compound & symmetry & functional & result \\
\hline
monoclinic manganese(II) thiocyanate (Mn(SCN)$_2$) & C2/m, #12 & r2SCAN+rVV10 & rms displacement along one axis at 298 K (Mn) 0.150 Å; rms displacement along one axis at 298 K (C) 0.134 Å; rms displacement along one axis at 298 K (N) 0.152 Å; rms displacement along one axis at 298 K (S) 0.139 Å \\
hexagonal MnK$_6$Te$_4$ & P6$_3$mc, #186 & r2SCAN+rVV10 & rms displacement along one axis at 298 K (K) 0.178 Å; rms displacement along one axis at 298 K (Mn) 0.138 Å; rms displacement along one axis at 298 K (Te) 0.149 Å \\
BaRu6O12 & P4/n & r2SCAN & rms displacement along one axis at 298 K (Ba) 0.104 Å; rms displacement along one axis at 298 K (Ru) 0.059 Å; rms displacement along one axis at 298 K (O) 0.074 Å \\
tetragonal ordered Sr$_{0.25}$Ca$_{0.75}$Se & P4/mmm, #123 & r2SCAN+rVV10 & rms displacement along one axis at 298 K (Sr) 0.089 Å; rms displacement along one axis at 298 K (Ca) 0.099 Å; rms displacement along one axis at 298 K (Se) 0.092 Å \\
tetragonal ordered CuIn$_{0.5}$Al$_{0.5}$Se$_2$ & I$\bar{4}$2m, #121 & r2SCAN & rms displacement along one axis at 298 K (Cu) 0.136 Å; rms displacement along one axis at 298 K (In) 0.108 Å; rms displacement along one axis at 298 K (Al) 0.099 Å; rms displacement along one axis at 298 K (Se) 0.101 Å \\
YAcO2Se & P4mm & r2SCAN & rms displacement along one axis at 298 K (Y) 0.078 Å; rms displacement along one axis at 298 K (Ac) 0.080 Å; rms displacement along one axis at 298 K (O) 0.090 Å; rms displacement along one axis at 298 K (Se) 0.099 Å \\
orthorhombic NiTaP & Pnma, #62 & r2SCAN & rms displacement along one axis at 298 K (Ta) 0.056 Å; rms displacement along one axis at 298 K (Ni) 0.070 Å; rms displacement along one axis at 298 K (P) 0.061 Å \\
AgPS2 & R-3 & r2SCAN & rms displacement along one axis at 298 K (Ag) 0.163 Å; rms displacement along one axis at 298 K (P) 0.120 Å; rms displacement along one axis at 298 K (S) 0.125 Å \\
Mg4Te3S & Pmn21 & r2SCAN+rVV10 & rms displacement along one axis at 298 K (Mg) 0.135 Å; rms displacement along one axis at 298 K (Te) 0.126 Å; rms displacement along one axis at 298 K (S) 0.118 Å \\
orthorhombic potassium tetrathiovanadate (K$_3$VS$_4$) & Pnma, #62 & r2SCAN+rVV10 & rms displacement along one axis at 298 K (K) 0.166 Å; rms displacement along one axis at 298 K (V) 0.117 Å; rms displacement along one axis at 298 K (S) 0.150 Å \\
kesterite-type CZTSe & - & r2SCAN & rms displacement along one axis at 298 K (Cu) 0.132 Å; rms displacement along one axis at 298 K (Zn) 0.117 Å; rms displacement along one axis at 298 K (Sn) 0.098 Å; rms displacement along one axis at 298 K (Se) 0.101 Å \\
trigonal AlGeTe$_3$ & P$\bar{3}$1m, #162 & r2SCAN+rVV10 & rms displacement along one axis at 298 K (Al) 0.124 Å; rms displacement along one axis at 298 K (Ge) 0.113 Å; rms displacement along one axis at 298 K (Te) 0.114 Å \\